Q: What does r2SCAN+rVV10 give for the reaction SiCl3CH3(g) → SiCl2CH3* + Cl* (dissociative adsorption) at two neighbouring atoms of a step's edge (bare C and bare C) on stepped (0001) surface of 4H-SiC (bilayer step height), all other surface sites capped by H (surface cell area 2.62 nm²) (remark: the saddle may be that of another motion)?
A: The ZPE contribution to the surface reaction barrier E<sub>a</sub>, referenced to the adsorbed reactant is 0.02 eV and the ZPE(TS) − ZPE(separated reactants) is 0.03 eV.

Q: What does r2SCAN+rVV10 give for the reaction O-Si(nPr)Cl2* + H → O-SiCl2* + C3H8 (ligand's removal by a hydrogen atom; following O-H* + Si(nPr)Cl3 → O-Si(nPr)Cl2* + HCl; the grafted Si is bonded to one O of the surface) on α-cristobalite SiO2(101) with 4.9 single silanols per nm² (1.63 nm² cell)?
A: The ZPE contribution to the surface reaction barrier E<sub>a</sub>, referenced to the adsorbed reactant is 0.05 eV, the ZPE(TS) − ZPE(separated reactants) is 0.07 eV, the ΔZPE_ads before reaction is 0.02 eV and the zero-point energy correction to the reaction energy from the separated reactants to the separated products is 0.22 eV.

Q: What does r2SCAN+rVV10 give for the reaction SiH3Cl(g) → SiH2Cl* + H* (dissociative adsorption) at the two atoms of one dimer (bare Ge and bare Ge) on clean Ge(001)-2×1 (2.56 nm² cell)?
A: The ZPE contribution to the surface reaction barrier E<sub>a</sub>, referenced to the adsorbed reactant is -0.05 eV, the ZPE(TS) − ZPE(separated reactants) is -0.04 eV, the ΔZPE_ads before reaction is 0.01 eV and the ZPE contribution to the overall reaction energy, from the separated reactants to the product is 0.02 eV.

Task: estimate the r2SCAN+rVV10 result for the reaction O-H* + O-SiH2Cl* → (O)2SiH2* + HCl (later ligand exchange; following O-H* + SiH2Cl2 → O-SiH2Cl* + HCl; the grafted Si is bonded to one O of the surface) on Si(100)-2×1 covered by OH and H (one each per dimer), same-side OH arrangement along the dimer row (surface cell area 1.18 nm²).
Answer: ΔZPE‡ -0.01 eV and zero-point vibrational contribution to the energy of reaction to the separated products -0.11 eV

Q: What does r2SCAN+rVV10 give for the reaction SiHCl3(g) → SiHCl2* + Cl* (dissociative adsorption) at the two atoms of one dimer (bare Si and bare Si) on otherwise H-covered Si(001)-2×1, with one Sn atom in the nearest like top site that isn't bonded to the site (2.36 nm² cell)?
A: The ZPE contribution to the surface reaction barrier E<sub>a</sub>, referenced to the adsorbed reactant is -0.01 eV, the ZPE(TS) − ZPE(separated reactants) is 0.00 eV, the ΔZPE_ads before reaction is 0.01 eV and the ZPE contribution to the overall reaction energy, from the separated reactants to the product is 0.02 eV.

Q: What does r2SCAN+rVV10 give for the etch step (*N)2SiF2 + HF(g) + NH3(g) → (*N)SiF3 + *NH + NH3(g) (HF breaking the Si-N back bond, with NH3 as the proton's relay; once the site has reacted with 1 HF) on amorphous Si<sub>3</sub>N<sub>4</sub> with 4.3 × 10¹⁴ F/cm² and 4.3 × 10¹⁴ NH/cm² (Si site with initial bond lengths Si-F 1.58, 1.58 Å and Si-N 1.72, 1.74 Å, breaking the 1.72 Å bond, 1.16 nm² cell) (remark: a lower adsorbed state, with the proton already passed, may exist; one patch of a glass that a learned potential made; one site of one small amorphous model; the surface is metastable, as it has a lower form)?
A: The zero-point contribution to the activation barrier measured from the adsorbed reactant is -0.04 eV and the vibrational zero-point term in the energy of co-adsorption of both unreacted molecules is 0.15 eV.

Task: estimate the r2SCAN+rVV10 result for the reaction BH3(g) + H* → BH2* + H2(g) (exchange with a surface group; the two bonds swap partners) at a surface Si atom on H-covered Si(001)-2×1, with one P atom just under the site (2.36 nm² cell) (remark: the saddle covers only a later part of the step).
Answer: ZPE contribution to the surface reaction barrier E<sub>a</sub>, referenced to the adsorbed reactant -0.16 eV and ZPE(TS) − ZPE(separated reactants) -0.03 eV

Q: What does r2SCAN+rVV10 give for the reaction O-H* + InCp → O-In* + CpH (first ligand exchange) on hydroxylated bixbyite In<sub>2</sub>O<sub>3</sub>(111), OH_br density = 3.4 nm⁻² (br = bridging) (surface cell area 1.78 nm²)?
A: The ZPE contribution to the surface reaction barrier E<sub>a</sub>, referenced to the adsorbed reactant is -0.14 eV, the ZPE(TS) − ZPE(separated reactants) is -0.11 eV, the ΔZPE_ads before reaction is 0.02 eV and the zero-point energy correction to the reaction energy from the separated reactants to the separated products is -0.01 eV.

Q: What does r2SCAN+rVV10 give for the etch step (*Ge)(*Si)SiF2 + HF(g) + H2O(g) → (*Si)SiF3 + *GeH + H2O(g) (HF breaking the Si-Ge back bond, with H2O as the proton's relay; once the site has reacted with 1 HF) on Si<sub>0.5</sub>Ge<sub>0.5</sub>(100)-(2×1) with one H per dimer atom (one Si at the site starts with bonds of 1.60 and 1.60 Å to F, 2.35 Å to another Si and 2.38 Å to Ge, simulation cell of 1.22 nm²) (remark: one random arrangement of the alloy)?
A: The zero-point energy contribution to the activation energy from the adsorbed state is -0.05 eV, the ΔZPE of the transition state relative to the separated reactants is 0.11 eV, the ZPE correction to ΔE<sub>coads</sub> of both molecules before reaction is 0.17 eV and the zero-point energy correction to the reaction energy, from separated reactants to separated products is 0.03 eV.

Task: estimate the r2SCAN+rVV10 result for the ligand transfer O* + SO2Cl2 → O-SO2Cl* + Cl*, which hands Cl to a top Ga atom (originally bonded to 3 O) on clean β-Ga<sub>2</sub>O<sub>3</sub>(010) surface (surface unit cell of 1.37 nm²) (remark: the surface is metastable, as it has a lower form).
Answer: zero-point energy contribution to the activation energy from the adsorbed state -0.02 eV, ΔZPE of the transition state relative to the separated reactants 0.02 eV, zero-point energy correction to the pre-reaction adsorption energy 0.03 eV and ZPE(product) − ZPE(separated reactants) 0.06 eV

Task: estimate the r2SCAN+rVV10 result for the reaction H2(g) → H* + H* (dissociative adsorption) at the two atoms of one dimer (bare As and bare As) on clean GaAs(001)-β2(2×4) (the dimer is a top one, 2.55 nm² cell).
Answer: ZPE contribution to the surface reaction barrier E<sub>a</sub>, referenced to the adsorbed reactant -0.06 eV, ZPE(TS) − ZPE(separated reactants) 0.01 eV, ΔZPE_ads before reaction 0.06 eV and ZPE contribution to the overall reaction energy, from the separated reactants to the product 0.12 eV

Task: estimate the r2SCAN+rVV10 result for the etch step *CoBr + *Br → CoBr2(g) (the Co is an adatom, and takes Br from the terrace) on Co(0001) with 4.8 Br/nm² on the terrace (surface unit cell of 0.84 nm²).
Answer: zero-point energy correction to the barrier height 0.00 eV